Calculations on a neutral S vacancy (next to 3 In) in In3GaSe2S2 (P3m1) (32-atom cell, from the pure elements) with PET-MAD-S 1.6 (machine-learned potential) (remark: doubtful: it includes the strain energy of another functional's geometry) yield a formation energy of 2.77 eV. With MACE-MPA-0 (machine-learned potential), we obtain for neutral Si on the Hf site (Si_{Hf}) in Hf3Si3N8 (R3) (vs. pure elements, 28 atoms/cell) a formation energy of 2.20 eV. With HSE06@PBE, we obtain for CdAs(0 0 1) surface (Pbca) (thickness t = 12.2 Å) a calculated band gap of 0.87 eV. With SevenNet-0 (machine-learned potential), we obtain for ordered InP0.6As0.4(1 0 0) surface (I-4m2) (thickness t = 8.4 Å) a surface energy of 0.46 J/m2. With SevenNet-l3i5 (machine-learned potential), we obtain for sodalite-type Ca4Al6O13 a formation energy of -3.05 eV/atom. With GGA-PBEsol, we obtain for ordered Zr0.5Hf0.5O2(0 0 1) surface (P2/c) (thickness t = 5.3 Å) an electron affinity of 2.16 eV. Calculations on HfSSe (P3m1) with PET-OMat-S+D3(BJ) (machine-learned potential) yield a formation energy of -1.52 eV/atom. Calculations on ordered MgS0.5Se0.5(11-20) surface (P3m1) (thickness t = 12.5 Å) with GGA-PBE yield a surface energy of 0.45 J/m2. With GGA-PBE, we obtain for the (100) surface of CoPtNi (Imm2) (5.3 Å film) a calculated band gap of 0.00 eV. Calculations on CoNiGeSi(0 1 0) surface (Pmc21) (thickness t = 5.9 Å) with GGA-PBEsol yield a density of states within about 0.2 eV of the Fermi level of 0.541 states/eV per atom. Calculations on a neutral native Mg interstitial (Mg_{i}) in MgZn2Se3 (P3m1) (vs. pure elements, 24 atoms/cell) with GGA-PBEsol yield a formation energy of 1.61 eV. Calculations on Ge2BiSbTe5(0 1 0) surface (Cm) (thickness t = 9.1 Å) with r²SCAN yield an ionization energy of 4.71 eV. Calculations on Mo(0 0 1) surface (Im-3m) (thickness t = 9.4 Å) with DFT-LDA yield a density of states within about 0.2 eV of the Fermi level of 1.040 states/eV per atom. With GGA-PBEsol, we obtain for the (100) surface of Ti2Ni2In (P42/mnm) (6.8 Å film) a mean distance to the nearest neighbour of 2.457 Å, a distance between the film's outermost nuclei of 5.474 Å and a shortest distance between two atoms of 2.361 Å. With GGA-PBEsol, we obtain for Cu substituting for Ni in MnNiF4 (Cmmm) (1 in 4) a lattice constant a of 6.650 Å, a lattice constant b of 6.689 Å, a lattice constant c of 3.175 Å, a mean distance from the doped site to its 6 nearest neighbours of 2.089 Å and a change in volume per atom of 0.017 %. With DFT-LDA, we obtain for anatase-type ZrO2(1 1 0) surface (I41/amd) (thickness t = 5.6 Å) an electron affinity of 2.97 eV. In the lab, ZrO2 (phase not stated) shows an electron affinity of 2.5 eV.